3R-MoS₂
functional: r²SCAN+D4
mass per unit volume: 4.89 g cm⁻³
E_hull (compound itself excluded from the hull): -255 meV atom⁻¹
measured: density = 5.0098 g/cm³ (3R, single crystal)